Computed values

When a surface O atom (bonded to Al, and to Si of the adsorbate; level with the adsorbate-free surface's top heavy atom) beside intact adsorbed SiH2Cl2 on AlN(0001) with H2O adsorbed on a quarter of the first-layer Al atoms and OH on all the others (coverage 1.00 per nm²) is calculated with r2SCAN+rVV10 (remark: the slab has an unscreened polarization field; the surface is metastable, as it has a lower form; at best metastable, as a reacted form is lower; a bond of the surface opens), the d(O–Al) is 1.73 Å and the bond length between surface O and adsorbate Si is 1.63 Å.